{"compound": "TaYN2O", "space_group": "Pmc21", "system": "(110) slab, 9.4 Å slab", "method": "r²SCAN+D3(BJ)", "electron affinity χ [eV]": 3.23}